1. rocksalt NaCl: PBE0@PBE calculated lowest direct band-gap energy E_dir 7.096 eV; vs measured: band gap 8.61 eV (NaCl structure)
2. GaCl₃ (C2/m, #12): PBE+D3(BJ) ω_max(Γ) of the simulation cell 302.7 cm-1